Calculated properties

Q: What does rev-vdW-DF2//r²SCAN+rVV10 give for the etch step (*Ge)2GeBr2 + Br(g) → (*Ge)GeBr3 + *Ge• (Br• breaking the Ge-Ge back bond; once the site has reacted with 1 HBr) on Ge(100)(2×1)-H, one H atop each dimer atom (in-plane supercell area: 1.28 nm2) (remark: r2SCAN+rVV10 missed its lab check on barriers; a barrierless path may exist; its electronic state is in doubt; semilocal DFT tends to lower or remove radicals' barriers; the path was followed in a higher electronic state; the saddle covers only part of the step)?
A: The ΔE‡ relative to the adsorbed state is 0.02 eV, the reverse barrier from an intermediate is 0.20 eV and the effective barrier, defined as the largest rise from any state to a later state is 0.20 eV.

Q: What does harmonic transition-state theory on optB88-vdW//rev-vdW-DF2 give for the reaction Co(tmeda)Cl2* → Co(tmeda)Cl* + Cl* on Co/Si-terminated CoSi(100) precovered with 5.1 CH3 per nm² (1.56 nm² cell, tmeda: tetramethylethylenediamine) (remark: the same calculation in rev-vdW-DF2 missed its lab check on clean surfaces' barriers; the barrier may be too high, as the path starts above the reactants' lowest state; may be too fast, as any rise to the separated fragments isn't counted)?
A: The log10 of the forward rate constant in s⁻¹ at 200 °C is 3.2, the log10 of the forward rate constant in s⁻¹ at 300 °C is 4.7, the log10 of the forward rate constant in s⁻¹ at 400 °C is 5.8 and the log10 of the unblocked reaction probability per gas-surface encounter at 300 °C (no blocking by the layer) is 0.0.

Task: estimate the r²SCAN+rVV10 result for the band of the Mo-C stretch of C bonded to three Mo, O and Ru (one mode per cell) at the reacting site after the step Ru(dmbd)(CO)3 → Ru(dmbd)(CO)2* + CO* (dmbd = 2,3-dimethylbutadiene) on clean Mo(110) (slab model with a cell area of 1.1 nm²) (remark: not checked against measurements; the product may have lower forms).
Answer: infrared intensity per cell for polarization perpendicular to the surface 1.4 km/mol

Q: What does PBEsol give for the band of the antisymmetric P-H stretch of PH2 bonded to Si (one mode per cell) at the reacting site after the step PH3(g) → PH2* + H* (at the two atoms of one dimer (bare Si and bare Si)) on clean Si0.75Ge0.25(001) (2 × 1) (slab model with a cell area of 2.4 nm²) (remark: not checked against measurements; the product may have lower forms)?
A: The infrared intensity per cell for polarization perpendicular to the surface is 1.6 km/mol.

Task: estimate the r²SCAN+rVV10//rev-vdW-DF2 result for the reaction 5 Ti(CH3)Cl3(g) + 21/2 SiH3CH3(g) → Ti5Si3(s) + 15/2 SiH2Cl2(g) + 1/2 H2(g) + 31/2 CH4(g) (remark: this method missed its lab check, putting depositions too far uphill).
Answer: electronic energy change of the reaction, ΔE -6.61 eV, Gibbs free energy of reaction at 200 °C and 1 bar partial pressure of each gas -8.92 eV, Gibbs free energy of reaction at 300 °C and 1 bar partial pressure of each gas -9.58 eV and Gibbs free energy of reaction at 400 °C and 1 bar partial pressure of each gas -10.22 eV

Q: What does LAK with a full core hole on r²SCAN geometries give for an O atom (neighbours Ga at 1.89 Å (which has 4 O), Ga at 1.93 Å (4 O), Ga at 1.98 Å (4 O); 2.02 Å from the defect) at an O vacancy (charge +2; the missing O was bonded to 3 Ga; nearest metals Ga at 2.3 Å, Ga at 2.3 Å, Ga at 2.5 Å, Ga at 3.1 Å and Ga at 3.1 Å) in Ga2O3 (amorphous) (1 eV broadening, energies calibrated against the measured ZnO peak) (remark: such values missed their lab check; a learned potential made the glass)?
A: The oxygen K-edge photoabsorption onset (defined by σ reaching 0.25 Mb) is 532.70 eV, the center of mass of the O K-edge XAS spectrum between 528 and 548 eV is 538.42 eV, the O K-edge NEXAFS peak position (1st of 3) is 534.0 eV, the photon energy of O K-edge absorption peak 2 of 3 is 537.4 eV and the energy of the 3rd of 3 absorption maxima at the oxygen K edge is 542.8 eV.

Q: What does r²SCAN give for Ru at the coincidence interface of Mo(110) with N-terminated WC-type TaN(0001) (substituting on the most open Mo site, one solute atom per 1.05 nm², matched at 15:14 surface cells, rotated by 0.4°, TaN strained by 1.4% and -0.7%) (remark: not checked against measurements; an idealized interface, with no sites tried inside the TaN)?
A: The E_seg relative to a substitutional site in bulk Mo (negative if bound) is -0.36 eV.

Task: estimate the r²SCAN on HSE06 geometries result for a Si dopant on a Hf site neighboring a Si dopant on a Hf site (Si_{Hf}–Si_{Hf}) in hafnia (#29) (charge +1, spin 1/2, about C1 symmetry, nucleus: O with 1 Si at 1.81 Å and 2 Hf at 2.32 to 2.65 Å, with the most spin) (remark: a lower, rearranged state exists; the electron may be partly the host's own; in a test radical the isotropic part was over 25% off the all-electron value).
Answer: ¹⁷O hyperfine coupling (Axx + Ayy + Azz)/3 -88.9 MHz and ¹⁷O anisotropic hfi parameter (A∥ − a)/2 -106 MHz

Task: estimate the ωB97M-V//r²SCAN+rVV10 with a CCSD(T) cluster correction result for the etch step (*NH)(*O)2SiF + HF(g) + NH3(g) → (*O)2SiF2···*NH2 + NH3(g) (HF adding across the Si-N back bond, with NH3 as the proton's relay; NH in place of one of the site's O neighbours) on α-cristobalite SiO2(101) with a single-silanol density of 4.9 × 10^14 cm⁻² (in-plane supercell area: 1.63 nm2) (remark: r2SCAN+rVV10 missed its lab check on barriers; a higher saddle may lie on the way; the saddle covers only a later part of the step).
Answer: ΔE‡ relative to the adsorbed state 0.56 eV, ETS relative to the separated reactants -0.72 eV and highest overall barrier between any state and a later state, with the desorption step counted 0.83 eV

Q: What does PBEsol give for a single Cr adatom on Ru(10-10)?
A: The adatom–Ru bond length (shortest) at the lowest-barrier diffusion transition state is 2.24 Å, the zTS − z_top(clean) for the lowest-barrier hop is 1.45 Å, the Bader charge in the transition state (TS) of the easiest hop is 0.59 e and the absolute value of the Hirshfeld-projected spin moment on the adatom, easiest-hop TS is 3.26 μ_B.

Task: estimate the B3LYP-D4/C-PCM result for the fourth transition state in the aqueous cleavage of the Si-O bond of SiF3-OSiH3 (a cluster model of SiO2) by NH2OH (by its O) (3 further explicit waters, etchant at 1 mol/L, associative path; at this point: 2 H transfers).
Answer: r(Si–O_leaving) 1.775 Å and imaginary frequency magnitude 511 cm-1

Q: What does HSE06 give for a Zn vacancy neighboring a N dopant on an O site (V_{Zn}–N_{O}) in IGZO (#10) (cations ordered, O site, first shell of 2 Ga + 2 Zn with mean distance 2.03 Å, m_tot = 0 μB at q = -1 and 1 μB at q = -2, metastable (not lowest-energy) state at q = -1) (remark: one charge is never the lowest (negative U); a lower electronic state was found; such values missed their lab check)?
A: The lattice relaxation energy in charge state -1, starting from the relaxed structure of charge state -2 is 0.69 eV, the Huang–Rhys factor S for relaxation in charge state -1 from the geometry of charge state -2 is 18, the energy of the effective phonon mode at charge -1, 1D configuration coordinate for the -1/-2 transition is 29 meV, the lattice relaxation energy in charge state -2, starting from the relaxed structure of charge state -1 is 0.82 eV, the Huang–Rhys factor S for relaxation in charge state -2 from the geometry of charge state -1 is 21 and the energy of the effective phonon mode at charge -2, 1D configuration coordinate for the -1/-2 transition is 32 meV.